formula, space group, theory, result
Sc8Co2Ru, C2/m, DFT (r2SCAN), N(EF) 0.88 per eV per atom
SrZnFeP₂O₈, #2, r²SCAN+U, single-crystal elastic constant C45 -1.2 GPa; single-crystal elastic constant C46 -1.9 GPa; single-crystal elastic constant C56 -6.5 GPa
Al₃FeHf₂, #166, DFT (r2SCAN), bulk modulus B0 132 GPa
EuSbO₂Br, #63, DFT (r2SCAN), μ_0M_s 0.83 T
BiZnIn2O6, R3, DFT (r2SCAN), modulus of rigidity (G) 54.0 GPa; E-modulus 145 GPa; ν 0.34; volumetric mass density 7.76 g cm⁻³; incompressibility K 151 GPa; universal anisotropy index (5G_V/GR + KV/KR − 6) 0.33
CdC₁₂N₂H₁₀Br₂, #2, r²SCAN+rVV10, Vzz at the N nucleus -6.79 ×10²¹ V/m²; quadrupole asymmetry parameter for nitrogen 0.18; N NQCC (absolute value) 3.35 MHz; highest N NQR frequency 2.67 MHz; Vzz at the Cd nucleus -7.08 ×10²¹ V/m²; quadrupole asymmetry parameter for cadmium 0.47
GaIr₂BaP, #107, DFT (r2SCAN), interband part of Im ε(ω) at a photon energy of 0.5 eV 23; interband part of Im ε(ω) at a photon energy of 0.75 eV 18; interband part of Im ε(ω) at a photon energy of 1 eV 15; interband part of Im ε(ω) at a photon energy of 1.25 eV 15; interband part of Im ε(ω) at a photon energy of 1.5 eV 17; interband part of Im ε(ω) at a photon energy of 2 eV 14
Sn₃Mg₂O₈, #186, DFT (r2SCAN), energy separation ΔE to the next valence band 0.00 eV
Y2CuSi3, Imm2, DFT (r2SCAN), first-neighbor distance r(Cu–Si) 2.26 angstrom; nearest-neighbour Si–Si distance 2.32 angstrom; first-neighbor distance r(Y–Si) 3.02 angstrom; first-neighbor distance r(Y–Cu) 3.04 angstrom
Mo₃V₁₃, #38, DFT (r2SCAN), first-neighbor distance r(V–Mo) 2.54 angstrom; nearest-neighbour V–V distance 2.55 angstrom
CuIr₂, #164, DFT (r2SCAN), average Bader volume of Ir 14.9 Å3; average Bader volume of Cu 10.7 Å3
PbNaF₅, #15, DFT (r2SCAN), Vzz at the Na nucleus -0.89 ×10²¹ V/m²; quadrupole asymmetry parameter for sodium 0.06; Na NQCC (absolute value) 2.25 MHz; highest Na NQR frequency 1.13 MHz; Vzz at the Pb nucleus 39.1 ×10²¹ V/m²; quadrupole asymmetry parameter for lead 0.15